formula  space group  case  method  remark  largest displacement magnitude among host-lattice atoms [angstrom]
gamma-LiBO2  -  neutral H in an interstitial position, periodic cell with 32 atoms  DFT-PBEsol  -  0.192
InAl2P3  P3m1, No. 156  neutral native In interstitial, periodic cell with 24 atoms  DFT-PBE  -  1.494
ZrCo2  Fd-3m  neutral N interstitial, 24-atom cell  DFT-PBEsol  -  0.468
Y2TaNbO8  C2, No. 5  neutral O vacancy (site 4 of 4), periodic cell with 24 atoms  DFT-r2SCAN  -  0.246
w-BN  P63mc  neutral N interstitial, 36-atom cell  DFT-PBEsol  -  0.612
Ga3AlN2P2  Cm, No. 8  neutral H in an interstitial position, periodic cell with 32 atoms  DFT-r2SCAN  -  0.603
Sn3Si3N8  P-6, No. 174  neutral N vacancy (next to 2 Si), periodic cell with 28 atoms  DFT-r2SCAN  doubtful: the cell's symmetry or starting geometry may have kept it from a lower structure  0.520
MgSc  R-3m  neutral Mg interstitial, 32-atom cell  DFT-PBEsol  -  0.687
YGaN2  P-4m2, No. 115  neutral native Y interstitial, periodic cell with 32 atoms  DFT-PBEsol  -  1.092
CaZn2Si2  Imm2  neutral Si interstitial, 25-atom cell  DFT-PBE  -  1.107
Pt  -  neutral N in an interstitial position, periodic cell with 27 atoms  DFT-PBEsol  -  0.182
monoclinic ZrO2  P2_1/c, No. 14  neutral Li in an interstitial position, periodic cell with 24 atoms  DFT-PBEsol  -  0.203